SnZrWSe6 (space group P3m1, No. 156), under an applied pressure of 2 GPa | PBE+rVV10L | density of states within about 0.2 eV of the Fermi energy 0.237 states/eV per atom
rock-salt cadmium oxide | TPSS (remark: doubtful) | density of states within about 0.2 eV of the Fermi energy 0.041 states/eV per atom
LiAg7 (space group Fm-3m), on the lattice of LiPd7 | PBE | density of states within about 0.2 eV of the Fermi energy 0.282 states/eV per atom
B11 TiAg (space group P4/nmm, No. 129), under an applied pressure of 6 GPa | WC (remark: doubtful) | density of states within about 0.2 eV of the Fermi energy 0.501 states/eV per atom | average Fermi velocity 3.510 10⁵ m/s